Computed values

* Si(111):H with one H on every atop site, band of the bend of SiH bonded to three Si (mixed with the symmetric Si-C stretch of CH3 bonded to Si; 9 modes per cell) at the reacting site after the step Si-H* + SiMe3(NMe2) → Si-SiMe3* + HNMe2, slab model with a cell area of 1.2 nm²: r2SCAN+rVV10 (remark: the product may have lower forms) harmonic wavenumber of the lowest mode in the band 619 cm-1, upper end of the band's harmonic frequency range 661 cm-1
* bare α-quartz SiO2(0001), closed by siloxane bridges, band of the antisymmetric deformation of CH3 bonded to C (mixed with the scissor of CH2 bonded to C and N; antisymmetric deformation of CH3 bonded to N; 10 modes per cell) at the reacting site after the step Hf(NEtMe)4 → Hf(NEtMe)3* + NEtMe*, 1.4 nm² cell: r2SCAN+rVV10 (remark: such values missed their lab check in r2SCAN+rVV10; the product may have lower forms) harmonic wavenumber of the lowest mode in the band 1467 cm-1, upper end of the band's harmonic frequency range 1497 cm-1